{"compound": "BaPRuZn", "system": "thin (100)-oriented layer, roughly 8 angstroms thick, using the ordered phase's crystallographic axes, outermost ruthenium atoms replaced by osmium", "method": "DFT (LDA)", "electron work function [eV]": 3.15}
{"compound": "tantalum disulphide (TaS2)", "system": "freestanding sheet", "method": "optPBE-vdW", "electron work function [eV]": 5.31}
{"compound": "AlCaPt2Sc(1 0 0)", "space_group": "No. 119", "system": "8.3 Å thin film", "method": "DFT-r2SCAN", "electron work function [eV]": 3.40}
{"compound": "Cu3Si2(0001)", "space_group": "No. 166", "system": "9.8 Å thin film", "method": "AM05", "electron work function [eV]": 4.96}
{"compound": "YNbN2", "space_group": "Pnma", "system": "(010) surface, 6.5 Å film", "method": "DFT-HSE06", "electron work function [eV]": 3.32}
{"compound": "PSU(1 0 0)", "space_group": "No. 129", "system": "7.4 Å thin film", "method": "DFT-PBEsol", "electron work function [eV]": 3.99}
{"compound": "Ru5V3(1 0 0)", "space_group": "No. 55", "system": "10.4 Å thin film", "method": "DFT-HSE06", "electron work function [eV]": 4.07}
{"compound": "Ag2InZr(1 1 0)", "space_group": "No. 99", "system": "9.0 Å thin film", "method": "DFT (LDA)", "electron work function [eV]": 4.09}
{"compound": "Ag2Te2Se", "space_group": "C2/m", "system": "(010) surface, 8.2 Å film", "method": "DFT (LDA)", "electron work function [eV]": 5.25}
{"compound": "AlCoRhZn(1 1 0)", "space_group": "No. 216", "system": "4.1 Å thin film", "method": "DFT (LDA)", "electron work function [eV]": 4.63}
{"compound": "Hf2TiN2", "space_group": "C2/m", "system": "(001) surface, 22.5 Å film", "method": "DFT-HSE06", "electron work function [eV]": 3.08}
{"compound": "Co2Ni8Pt(0 0 1)", "space_group": "No. 12", "system": "5.4 Å thin film", "method": "BEEF-vdW", "electron work function [eV]": 4.53}
{"compound": "Pt3Ag2", "space_group": "R-3m", "system": "(10-11) surface, 4.8 Å film", "method": "DFT-r2SCAN", "electron work function [eV]": 5.22}
{"compound": "Sr2Ga2Ge", "space_group": "C2/m", "system": "(001) surface, 10.5 Å film", "method": "r²SCAN+D3(BJ)-ATM", "electron work function [eV]": 2.68}
{"compound": "Ni4Pd4Rh(1 1 0)", "space_group": "No. 139", "system": "16.8 Å thin film", "method": "DFT-r2SCAN", "electron work function [eV]": 4.84}
{"compound": "ScCo", "space_group": "Pm-3m", "system": "(110) surface, 10.9 Å film", "method": "DFT-PBEsol", "remark": "doubtful", "electron work function [eV]": 3.91}